At the PBE0-D3(BJ) level, the gas-phase reaction SeHBr → Se + HBr (remark: not checked against measurements; the products need a change of spin) shows a one-step activation enthalpy at 298 K of 201.2 kJ mol⁻¹ and a single-step entropy of activation, ΔS‡, at 298 K and 1 bar of 6 J/(mol K).

According to CCSD(T)//ωB97X-D3(BJ), the gas-phase proton-transfer reaction Al(C2H5)3 + HI → Al(C2H5)2I + C2H6 (remark: the same calculation in ωB97M-V missed its lab check on activation energies; its basis overbinds saddles with such heavy atoms, so the barrier is probably too low) has an enthalpic barrier at 298 K from infinitely separated reactants along the singlet reaction path of -7.0 kJ mol⁻¹.

At the CCSD(T)//PBE0-D3(BJ) level, the gas-phase reaction BCl2(NiPr2) → BCl2(NHiPr) + propene (remark: not checked against measurements) shows a one-step activation enthalpy at 298 K of 319.3 kJ mol⁻¹.

At the ωB97M(2)//PBE0-D3(BJ) level, the gas-phase reaction CH3NC(CH3)NCH2 → CH3NCCH2 + CH2NH (remark: the same calculation in ωB97M-V missed its lab check on main-group barriers) shows a ΔH‡(298 K), single step of 313.0 kJ mol⁻¹.

At the rev-vdW-DF2//PBE0-D3(BJ) level, the gas-phase reaction Al(CH3CH(CH3)O)(C2H5)2 → Al(C2H5)2(CH3) + CH3CHO (remark: the same calculation in ωB97M-V missed its lab check on main-group barriers; the saddle lies below the separated products) shows a ΔH‡(298 K), single step of 138.9 kJ mol⁻¹.

According to r2SCAN-D4//PBE0-D3(BJ), the gas-phase reaction Si2H6 + H2O → SiH3(OH) + SiH4 (remark: not checked against measurements; the barrier from the reactants' complex may be much higher) has a ΔH^‡ at 298 K for one step, referenced to isolated reactants of 149.3 kJ mol⁻¹.

At the ωB97M(2)//PBE0-D3(BJ) level, the gas-phase reaction Ti(C5Me5)Et3 → Ti(C5Me5)HEt2 + C2H4 (remark: not checked against measurements) shows a one-step activation enthalpy at 298 K of 132.1 kJ mol⁻¹.

At the r2SCAN-D4//ωB97X-D3(BJ) level, the gas-phase oxidative addition PtCl2(CO) + H2O → PtH(OH)Cl2(CO) (remark: the same calculation in ωB97M-V missed its lab check on activation energies) shows an enthalpic barrier at 298 K from infinitely separated reactants along the singlet reaction path of 58.4 kJ mol⁻¹.

At the CCSD(T)//PBE0-D3(BJ) level, the gas-phase reaction SiHMe(OEt)2 + H2O → SiHMe(OH)(OEt) + EtOH (remark: not checked against measurements; the barrier from the reactants' complex may be much higher) shows a ΔH^‡ at 298 K for one step, referenced to isolated reactants of 95.7 kJ mol⁻¹.

At the ωB97M-V//PBE0-D3(BJ) level, the gas-phase reaction GeH3(OEt) → GeH2 + EtOH (remark: not checked against measurements) shows a one-step activation enthalpy at 298 K of 233.5 kJ mol⁻¹, a single-step Gibbs free energy barrier at 298 K and 1 bar of 232 kJ mol⁻¹, a single-step Gibbs free energy barrier at 500 K and 1 bar of 231 kJ mol⁻¹ and a single-step Gibbs free energy barrier at 700 K and 1 bar of 230 kJ mol⁻¹.

According to r2SCAN-D4//ωB97X-D3(BJ), the gas-phase reaction Ru(C2H5)Cp(CO)2 + Si(OH)(NH2)3 → Ru(OSi(NH2)3)(C2H5)(CO)2 + CpH (second reactant: a molecular model of a silanol on nitride; surface modeled: silicon nitride) (remark: not checked against measurements; the saddle lies below the separated products; another of the model's groups binds in the highest saddle, which may lie too low; part of the path wasn't followed, so the barrier may be higher) has an enthalpic barrier at 298 K from infinitely separated reactants along the singlet reaction path of 48.1 kJ mol⁻¹.

At the ωB97M(2)//PBE0-D3(BJ) level, the gas-phase reaction Mg(Me-amd)2 + H2O → Mg(OH)(Me-amd) + HMe-amd (Me-amd: N,N'-dimethylacetamidinato) (remark: not checked against measurements; the saddle lies below the separated products; the reactants first form a complex; the barrier from the reactants' complex may be much higher) shows a ΔH^‡ at 298 K for one step, referenced to isolated reactants of -42.0 kJ mol⁻¹.

At the ωB97M-V//PBE0-D3(BJ) level, the gas-phase reaction V(NMe2)4 + NH3 → V(NH2)(NMe2)3 + HNMe2 (remark: not checked against measurements; the barrier from the reactants' complex may be much higher) shows a ΔH^‡ at 298 K for one step, referenced to isolated reactants of 71.7 kJ mol⁻¹, a one-step Gibbs free energy barrier at 298 K and 1 bar relative to the separated reactants of 121 kJ mol⁻¹, a one-step Gibbs free energy barrier at 500 K and 1 bar relative to the separated reactants of 153 kJ mol⁻¹ and a one-step Gibbs free energy barrier at 700 K and 1 bar relative to the separated reactants of 184 kJ mol⁻¹.

According to r2SCAN-D4//ωB97X-D3(BJ), the gas-phase silylation AlF3 + SiHCl3 → Al(SiCl3)F2 + HF (remark: not checked against measurements; the saddle lies below the separated products) has an enthalpic barrier at 298 K from infinitely separated reactants along the singlet reaction path of 151.2 kJ mol⁻¹.

According to r2SCAN-D4//PBE0-D3(BJ), the gas-phase reaction Li(dmap) + H2O → Li(OH) + Hdmap (dmap: 1-dimethylamino-2-propoxo) (remark: not checked against measurements; the saddle lies below the separated products; the reactants first form a complex; the barrier from the reactants' complex may be much higher) has a ΔH^‡ at 298 K for one step, referenced to isolated reactants of -94.4 kJ mol⁻¹.

At the r2SCAN-D4//ωB97X-D3(BJ) level, the gas-phase addition MoOCl3 + H2 → MoH(OH)Cl3 (remark: not checked against measurements) shows a H(TS) − H(separated reactants) at 298 K on the doublet (S = 1/2) surface of 151.6 kJ mol⁻¹.

According to ωB97M-V//ωB97X-D3(BJ), the gas-phase ligand exchange Si(OCH3)4 + BH3 → SiH(OCH3)3 + BH2OCH3 (remark: not checked against measurements) has an enthalpic barrier at 298 K from infinitely separated reactants along the singlet reaction path of 6.5 kJ mol⁻¹.

At the PW6B95-D3(BJ)//ωB97X-D3(BJ) level, the MoO2(N(CH3)2)Br + SiH3Br channel of the bimolecular gas-phase MoO2Br2 + SiH3N(CH3)2 reaction (remark: not checked against measurements) shows an enthalpic barrier at 298 K from infinitely separated reactants along the singlet reaction path of 23.3 kJ mol⁻¹.

At the ωB97M-V//ωB97X-D3(BJ) level, the gas-phase silylation Rh(EtCp)(CO)2 + SiH4 → Rh(SiH3)(CO)2 + EtCpH (EtCpH: 1-ethylcyclopentadiene) (remark: not checked against measurements; part of the path wasn't followed, so the barrier may be higher) shows an enthalpic barrier at 298 K from infinitely separated reactants along the singlet reaction path of 141.0 kJ mol⁻¹.

According to ωB97M(2)//PBE0-D3(BJ), the gas-phase reaction SiBr3N(CH3)2 → CH3NCH2 + SiHBr3 (remark: the same calculation in ωB97M-V missed its lab check on main-group barriers) has a ΔH‡(298 K), single step of 313.6 kJ mol⁻¹.

At the PBE0-D3(BJ)//ωB97X-D3(BJ) level, the gas-phase reaction CoCp(CO)2 + SiCl(OSiH3)3 → CoCl(CO)2 + Si(OSiH3)3(cyclo[CHCHCHCHCH]) (second reactant: a molecular model of a chloride; surface modeled: silica) (remark: not checked against measurements) shows a H(TS) − H(separated reactants) at 298 K on the triplet (S = 1) surface of 133.7 kJ mol⁻¹.

At the ωB97M-V//ωB97X-D3(BJ) level, the gas-phase reaction HfCpCl3 + SiCl(OSiH3)3 → HfCl4 + Si(OSiH3)3(cyclo[CHCHCHCHCH]) (second reactant: a molecular model of a chloride; surface modeled: silica) (remark: not checked against measurements) shows an enthalpic barrier at 298 K from infinitely separated reactants along the singlet reaction path of 190.6 kJ mol⁻¹.

At the ωB97M-V//PBE0-D3(BJ) level, the gas-phase reaction Mo(acac)3 → Mo(acac)2(CH3) + CH3C(O)CHCO (acac: acetylacetonate) (remark: this method missed its lab check on main-group barriers; the saddle lies below the separated products; a bond opens before this saddle, over an unknown barrier) shows a ΔH‡(298 K), single step of 268.3 kJ mol⁻¹.

According to r2SCAN-D4//ωB97X-D3(BJ), the abstraction SiH2Cl2(g) + H(g) → SiH2Cl(g) + HCl(g) (remark: the same calculation in ωB97M-V missed its lab check on activation energies; part of the path wasn't followed, so the barrier may be higher) has a H(TS) − H(separated reactants) at 298 K on the doublet (S = 1/2) surface of 30.3 kJ mol⁻¹.